DFT-PBE predicts that Mo2CSi (#187) has a density of states within about 0.2 eV of the Fermi level of 0.395 states/eV per atom and a mean Fermi velocity of 4.115 10⁵ m/s.